Calculations on Mg₄NiGa in I422 with HSE06 yield a calculated band gap Eg of 0.00 eV.

Calculations on In3AlP3As in Amm2 (-1.2% biaxial strain in the (010) plane) with r2SCAN+D3(BJ)-ATM yield a static εr of 11.7.

With HSE06, we obtain for NiAlPSe in R3m (remark: doubtful: it relaxed to a cell whose proportions differ from the given one's by over 8%; without LO-TO splitting) a highest-frequency Γ mode without LO–TO splitting of 431 cm⁻¹.

With AM05, we obtain for La2AlSi2 in Immm a density of states N(E) averaged over approximately EF ± 0.2 eV of 0.751 states/eV per atom.